According to r²SCAN with HSE06 band edges, Ru incorporated on the Ti sublattice (Ru$_\text{Ti}$) in cubic SrTiO$_3$ [Pm-3m] (remark: less sure for a partly filled d or f shell; a charge may not be stable; the host's gap is unsure) has an acceptor level (0/-1) above E$_v$ of 2.41 eV, an acceptor level (0/-1) below E$_c$ of 0.92 eV, a double acceptor level (-1/-2) above E$_v$ of 2.55 eV and a double acceptor level (-1/-2) below E$_c$ of 0.78 eV.
According to r2SCAN, vacancy-assisted Cu migration in Ta$_4$N$_3$ [I4/mmm] (alloy with ordered site occupancy, diffusing atom at a Ta lattice site, forming a pair with a missing Ta atom) (remark: not checked against measurements; activation energies built on it missed their lab check) has a migration barrier within the (001) plane of 4.43 eV, an upper limit on the migration energy for diffusion in all three dimensions of 4.85 eV and an E$_{saddle}$,max (solute hops) − E$_{min}$ (solute–vacancy pair) of 1.16 eV.
At the HSE06 ΔSCF on r²SCAN+rVV10 geometries level, a C atom (in C7H12HfNO; bonded to 3 H and N; one of 2 alike) of the adsorbed product of the step O-Hf(C5H5)(NMe2)2* + H2O → O-Hf(C5H5)(NMe2)(OH)* + HNMe2 (earlier: HfCp(NMe2)3 binds at O-H and loses NMe2 as HNMe2) on HfO$_2$(-111) (monoclinic, hydroxylated, 2.3 terminal OH nm⁻² + 2.3 bridging OH nm⁻²) (adsorption density 0.76 nm⁻²) (remark: not checked against measurements; the product may have lower forms) shows a XPS C 1s chemical shift referenced to C bonded to 3 H and one N in gaseous tris(dimethylamido)cyclopentadienylhafnium of -0.57 eV.
At the TASK level, H interstitial near the amorphous Al$_2$O$_3$/amorphous InGa$_3$Zn$_2$O$_8$ interface (amorphous Al$_2$O$_3$ layer, 0.6 Å away from interface 1, bonded to 1 oxygen atom(s) when the charge is +1 and 2 when it is -1) (remark: one site in one model; shallow levels aren't counted) shows a charge state stable throughout the band gap of amorphous InGa$_3$Zn$_2$O$_8$ of 1 e.
At the r²SCAN+rVV10 level, the reaction C5H9O2* + H* → tBuCOOH at a full inhibitor layer of pivalic acid (bound by tBuCOOH + OH* → C5H9O2* + H2O; 2.8 per nm²) on OH-terminated amorphous SiO$_2$ (4.1 OH nm⁻²) (1.45 nm² periodic slab model) (remark: this method missed its lab check on layers' densities and losses; an approximate top, which may be no true saddle; an unconfirmed saddle; one patch of a glass that a learned potential made; the saddle covers only part of the step; the slab has a lower form) shows an energy barrier of 1.29 eV.
At the RPBE//rev-vdW-DF2 level, Cl atom transfer from adsorbed SiCl$_3$ to the Si-terminated C54-TiSi$_2$(111) surface, leaving SiCl$_2$* (remark: not checked against measurements) shows a ΔE of reaction with adsorbates at infinite separation of 0.08 eV.
At the r²SCAN+rVV10 level, a free-standing (11-20) film of 10 cation layers cut from wurtzite (P63mc) AlN (bare) (remark: not checked against measurements) shows a d_1,2 (cation layers numbered from the surface, mean of both surfaces) of 1.318 Å, a d_2,3 (cation layers numbered from the surface, mean of both surfaces) of 1.611 Å, a d_3,4 (cation layers numbered from the surface, mean of both surfaces) of 1.536 Å, a d_4,5 (cation layers numbered from the surface, mean of both surfaces) of 1.557 Å and a d_5,6 (cation layers numbered from the surface, mean of both surfaces) of 1.548 Å.
At the ωB97M-V//ωB97X-D3(BJ) level, the gas-phase dissociation Ti(OMe)4(OH2)⁺ → Ti(OMe)3(OH2) + OCH3⁺ (rearranged) (remark: not checked against measurements) shows an E$_{diss}$ at 0 K of 2.55 eV.
At the HSE06 level, N on O's site in ZrSiO4 [I41/amd] (charge 0, spin 1/2, about Cs symmetry, nucleus: O with 1 Si at 1.62 Å and 2 Zr at 2.13 to 2.27 Å, 2.81 Å from the atom with the most spin, mean of 2 alike) (remark: the sign means little, as η is near 1) shows a nuclear quadrupole coupling constant of ¹⁷O of -2.65 MHz and a quadrupolar asymmetry parameter η$_Q$ of 0.95.
At the HSE06 on r²SCAN geometries level, an O atom (bonded to 2 In and 2 Zn; 3.20 Å from the defect) at an O vacancy (charge +2; the missing O was bonded to 1 In and 3 Zn; nearest metals Zn at 2.0 Å, In at 2.3 Å, Zn at 2.4 Å, Zn at 2.5 Å and In at 3.6 Å) in amorphous In-Ga-Zn-O (In:Ga:Zn = 5:1:6) (remark: such values missed their lab check; a learned potential made the glass) shows a ¹⁷O NMR quadrupolar coupling parameter C_Q of -1.27 MHz.
According to rev-vdW-DF2//r²SCAN+rVV10, the reaction Zr(hfac)3* + F* + Hhfac(g) → Zr(hfac)4* + HF(g) at a top Zr atom (originally bonded to already come out onto the surface, 6.4 Å from its site, and has 6 F) on fluorinated (-111) surface of monoclinic ZrO$_2$ with 18.0 F atoms per nm² (rebuilt surface, 1.33 nm² simulation cell) (remark: not checked against measurements; crowded by its periodic images; the surface has many rebuilt forms, and lower ones may exist; the surface is metastable, as it has a lower form) has a reaction energy of the ligand's uptake of 0.91 eV.
At the DD-RSH-CAM level, Ge incorporated on the Se sublattice (Ge$_\text{Se}$) in monoclinic As$_2$Se$_3$ (Wyckoff position 4e, coordinated by 2 As at 2.43 Å on average) shows a r$_{min}$(Ge–As), charge state q = -2 of 2.49 Å and a magnitude of the Ge displacement from its lattice site for defect charge -2 of 0.63 Å.
According to scalar-relativistic PBE0, a single gas-phase pair of neutral Na and Xe atoms (lowest state found, E(AB) − E(A) − E(B)) (remark: not checked against measurements) has a pair interaction energy at an interatomic distance of 3.25 Å of 0.119 eV, a pair interaction energy at an interatomic distance of 3.5 Å of 0.065 eV and a pair interaction energy at an interatomic distance of 3.75 Å of 0.035 eV.
According to r²SCAN ΔSCF on r²SCAN+rVV10 geometries, a Cl atom (bonded to Si, and to Ir of the surface; Cl-Si 2.43 Å, Cl-surface Ir 2.42 Å; one of 2 alike) of intact adsorbed SiHCl3 on bare Ir(111) (coverage 0.98 per nm²) (remark: not checked against measurements; partly dissociated, with a bond stretched by over 18%; at best metastable, as a reacted form is lower) has a BE(Cl 2p3/2) + Φ(adsorbate-free surface) − BE(Cl 2p3/2, Cl bonded to Si in SiHCl$_3$ gas) of -2.97 eV, an initial-state part of BE(Cl 2p3/2) + Φ(adsorbate-free surface) − BE(2p3/2 of Si-bonded Cl in SiHCl$_3$ gas) of 0.30 eV and a final-state component ΔE$_{final}$ of the Cl 2p3/2 shift from Cl bonded to Si in SiHCl$_3$ gas, after addition of the work function of the surface without adsorbate of -3.27 eV.
According to ωB97M-V//r²SCAN+rVV10, the reaction Ge2H6(g) + H* → GeH3* + GeH4(g) (exchange with a surface group; the two bonds swap partners) at a surface Si atom on H-passivated Si(001)-(2×1) with −3.0% biaxial in-plane strain (2.22 nm² simulation cell) (remark: not checked against measurements) has a ΔE$_{ads}$ before reaction (negative if bound) of -0.43 eV, a reaction energy ΔE, separated reactants → separated products of -0.16 eV, a reaction energy from separated reactants to adsorbed products, before desorption of -0.40 eV and an E$_{des}$ of the gaseous product of 0.24 eV.
At the r2SCAN level, the Cl–vacancy complex in Cu [Fm-3m] (exposed to HCl and H$_2$ at 1 bar each, equilibrium vacancy population, compound formation suppressed) (remark: not checked against measurements) shows a log10 of the equilibrium concentration of dissolved Cl in atoms per host atom at 100 °C of -39.3, a log10 of the equilibrium concentration of dissolved Cl in atoms per host atom at 400 °C of -23.5 and a log10 of the equilibrium concentration of dissolved Cl in atoms per host atom at 800 °C of -16.0.
At the ωB97M-V//ωB97X-D3(BJ) level, the gas-phase dissociative electron attachment e⁻ + Rh(acac)3 → Rh(acac)2⁻ + acac (acac: acetylacetonato) (remark: not checked against measurements) shows a thermochemical reaction threshold ΔE(0 K) of 1.41 eV.
At the r²SCAN+rVV10//rev-vdW-DF2 level, atomic I adsorbed on Mo/N-terminated β-Mo2N(001) (remark: the same calculation in rev-vdW-DF2 missed its lab check on binding energies) shows a harmonic Gibbs free energy of adsorption at 10 Pa and 200 °C of -2.99 eV, a harmonic Gibbs free energy of adsorption at 10 Pa and 300 °C of -2.78 eV and a harmonic Gibbs free energy of adsorption at 10 Pa and 400 °C of -2.58 eV.
According to binary-encounter-Bethe (BEB) theory on Hartree-Fock orbitals with an ωB97M-V threshold, gaseous SiOI2 (name: diiodooxosilicon) (remark: not checked against measurements) has a total electron-impact ionization cross section at 100 eV of 12.3 Å², a total electron-impact ionization cross section at 200 eV of 9.34 Å², a total electron-impact ionization cross section at 500 eV of 5.29 Å² and a total electron-impact ionization cross section at 1000 eV of 3.16 Å².
According to r²SCAN-D4//ωB97X-D3(BJ), electron-impact ion-pair formation from gas-phase WH$_2$F giving rearranged WH$_2$⁺ and F⁻ (remark: not checked against measurements) has a thermochemical reaction threshold ΔE(0 K) of 10.99 eV.
According to transition-state theory with Eckart tunneling on CCSD(T)//ωB97X-D3(BJ), the gas-phase reaction Al(CH3)3 + cyclo[NHSiH2NHSiH2] → Al(cyclo[NSiH2NHSiH2])(CH3)2 + CH4 (second reactant: a molecular model of a silazane ring of two Si; surface modeled: silicon nitride) (remark: not checked against measurements; a structure keeps a stray imaginary mode) has a log₁₀ of the rate coefficient in cm³ molecule⁻¹ s⁻¹ at 100 °C in the high-pressure limit of -16.0, a log₁₀ of the rate coefficient in cm³ molecule⁻¹ s⁻¹ at 200 °C in the high-pressure limit of -15.8, a log₁₀ of the rate coefficient in cm³ molecule⁻¹ s⁻¹ at 300 °C in the high-pressure limit of -15.6 and a log₁₀ of the rate coefficient in cm³ molecule⁻¹ s⁻¹ at 400 °C in the high-pressure limit of -15.4.
According to HISS, a three-coordinated Si dangling-bond site (neighbours: two Si, one O) near the interface of Al-doped HfO$_2$/SiO$_2$ on a Si(001) substrate (0.5 Å above the lower Si(001)/SiO$_2$ interface, in the Si, interface 4) (remark: one site in one model; one charge is only metastable; the same calculation in HSE06 failed its lab check) has a 0/-1 CTL with respect to the VBM of Si of 1.49 eV.
At the optB88-vdW//r²SCAN+rVV10 level, the reaction O-H* + Ru(EtCp)2 → O-Ru(EtCp)* + EtCpH (Ru(EtCp)2 = bis(ethylcyclopentadienyl)ruthenium) at a full inhibitor layer of acetylacetone (enol) (bound by Hacac + OH* → C5H7O2* + H2O; 2.8 per nm²) on Co native oxide surface model: wurtzite CoO(0001), 5.7 OH/nm², all bridging (1.40 nm² periodic slab model) (remark: not checked against measurements; other bonds change too; this method nearly closes the oxide's gap) shows an adsorbed-product state energy with respect to the isolated reactants of 2.32 eV and an overall reaction energy, separated reactants to separated products of 2.09 eV.
At the rev-vdW-DF2 level, the surface reaction CH$_3$CH$_2$OH(ads) → CH$_2$CH$_2$OH(ads) + H(ads) on Ru(0001) precovered with 1.9 ethylcyclopentadienyl groups per nm² (periodic surface cell of 1.59 square nanometres) shows a length of the breaking C-H bond in the transition state of 1.49 Å, a magnitude of the imaginary frequency at the transition state in the rigid-slab approximation of 999 1/cm, a q$_{ads}$(TS), net Bader charge of -0.20 e and a ZPE correction to E$_a$,fwd of -0.14 eV.
At the r2SCAN level, an In atom (bonded to 6 O; 2.95 Å from the defect) at an O vacancy holding two H (charge +2; as one H on metal and a hydroxyl; the missing O was bonded to 3 In and 1 Ga; nearest metals Ga at 1.9 Å, In at 2.3 Å, In at 2.4 Å, In at 2.6 Å and In at 3.5 Å) in InGaZnO$_4$ (amorphous, low density, 5.53 g/cm³) (remark: such values missed their lab check, which had only other elements; a learned potential made the glass; includes a lasting rearrangement of the glass) shows a ¹¹⁵In quadrupole coupling C_Q (eQV_zz/h) of -80 MHz and a η$_Q$ of 0.82.
At the RPBE + dilute-defect thermodynamics level, a Ti vacancy (V$_\text{Ti}$) in Al$_2$Ti [Cmmm] (in the setting with a < b) (remark: not checked against measurements) shows an effective energy of formation of the defect at low temperature, stoichiometric crystal of 1.22 eV.
According to HSE06 on r²SCAN geometries, an O atom (bonded to 2 In, 1 Ga and 1 Zn; 3.81 Å from the defect) at an O vacancy (charge 0; the missing O was bonded to 3 In and 1 Zn; nearest metals Zn at 1.8 Å, In at 2.1 Å, In at 2.6 Å, In at 2.7 Å and Ga at 3.1 Å) in amorphous In-Ga-Zn-O (In:Ga:Zn = 4:2:3) (remark: such values missed their lab check; a learned potential made the glass) has a ¹⁷O NMR quadrupolar coupling parameter C_Q of 1.64 MHz.
According to r²SCAN + SOC + Boltzmann transport with a constant mean free path, CaAu$_4$Cd$_2$ [I4/mmm] (geometry optimized at the r²SCAN level) (remark: not checked against measurements) has a transverse ordinary magnetoresistance Δρ/ρ$_0$ (three-axis mean, B × mean free path = 100 T·nm) of 3.2 %, a transverse ordinary magnetoresistance Δρ/ρ$_0$ (three-axis mean, B × mean free path = 1000 T·nm) of 66 %, an orbital contribution to the longitudinal magnetoresistance at Bλ = 100 T nm, averaged over x, y and z of 1.8 % and an orbital contribution to the longitudinal magnetoresistance at Bλ = 1000 T nm, averaged over x, y and z of 24 %.
According to RPBE on r²SCAN+rVV10 geometries, single W atom on suspended single-layer 1T-SnS$_2$ with one V_S in the top face (remark: not checked against measurements; may not be converged) has a through-sheet diffusion barrier from the deepest site of 3.21 eV.
According to rev-vdW-DF2, solid Cu(C14H28N3OS)2 (C14H28N3OS has SMILES CC(C)N(C(=O)N=C([S-])N(C(C)C)C(C)C)C(C)C) (molecular crystal, space group P-1, 1 formula unit per primitive cell) (remark: this method missed its lab check on differences between like compounds; this functional's sublimation energies depend on the pseudopotentials) has an electronic sublimation energy (no vibrational corrections) of 209.0 kJ mol⁻¹, a ΔH$_{subl}$ at T = 298 K of 206.5 kJ mol⁻¹, a cohesive energy of the crystal relative to unrelaxed molecules of 213.8 kJ mol⁻¹ and a conformational energy change from the in-crystal to the relaxed gas-phase geometry of -4.8 kJ mol⁻¹.
According to LDA, Pca2₁ HfO$_2$ with 3.12% Ba on cation sites, compensated by vacancies on 1.56% of O sites (biaxially strained (+3%) (111) film, single Hf$_{31}$BaO$_{63}$ SQS, coherent polarization reversal, O-crossing path through Pbcm (cation planes traversed)) (remark: not checked against measurements) has a ferroelectric switching energy barrier of 173.9 meV per formula unit, a ΔE between final and initial polarization states, E$_{final}$ − E$_{initial}$, with dopants kept on their original sites of 1.9 meV per formula unit and a c-axis spontaneous polarization, half the polarization change on switching of 71.1 μC/cm2.
According to rev-vdW-DF2//r²SCAN+rVV10, the reaction O-H* + Hf(NMe2)4 → O-Hf(NMe2)3* + HNMe2 (first ligand exchange) on m-ZrO$_2$(-111) surface hydroxylated with 4.5 bridge-bonded OH per nm² (1.33 nm² simulation cell) (remark: not checked against measurements) has a ΔE$_{ads}$ before reaction (negative if bound) of -2.35 eV, a reaction energy ΔE, separated reactants → separated products of -2.32 eV, a reaction energy from separated reactants to separated products, best site found of -2.72 eV, a reaction energy from separated reactants to adsorbed products, before desorption of -2.79 eV and an E$_{des}$ of the gaseous product of 0.47 eV.